LiBiO₃ (R3̄c) by SCAN → theoretical smallest direct gap 0.994 eV; vs observed: LiBiO3 (Pccn): optical gap 1.7 eV (diffuse reflectance)
Pd₂HgFeO₄ (C2/m) by LDA → theoretical band gap 0.00 eV
SiO2 (P213) by LDA (remark: doubtful) → hole mass (harmonic mean over directions) 2.809 m_e
Ba₂RuSnO₆ (P4/mmm) by GGA-PBEsol → density of states within about 0.2 eV of the Fermi level 0.418 states/eV per atom, spin polarisation near the Fermi level 11.40 %, largest spin moment on one atom 0.467 μB
ordered NiGe₀.₂₅Si₀.₇₅ (R3), (0001) plane strained biaxially by -1% by GGA-PBE → strain normal to the (0001) plane 1.092 %
OsSb₂ (Pnnm), under uniaxial strain of +2% in the [100] direction, other dimensions fixed by HSE06@PBE → theoretical smallest direct gap 1.170 eV
NaLaBiI (P4/mmm) by PBE+D3 → volume 34.8 Å³ per atom
MgZr (P6̄m2) by GGA-PBE (remark: doubtful) → mean Fermi velocity 3.598 10⁵ m/s